Computed values

Li2Mg (space group Cmcm, No. 63), (100)-oriented surface, 9.8-Å-thick slab by BLYP => work function Φ 2.5 eV
B2NP (space group R3m), (11-20) surface, 4.3 Å film by DFT (PBEsol) => work function Φ 5.5 eV
InLiO (space group P4/mmm, No. 123), (110)-oriented surface, 8.3-Å-thick slab by DFT-LDA => work function Φ 4.2 eV
HfNbS4 (space group P2/m, No. 10), atomically thin sheet, layer count 4 by DFT (PBEsol) => work function Φ 5.5 eV